DFT results

Gd3Lu5O12 [R-3] | DFT (r2SCAN) (remark: the magnetic order is undecided) | net spin moment: 0.00 μB/atom
GaAs3Se2 [Pm] | DFT (r2SCAN) | net spin moment: 0.00 μB/atom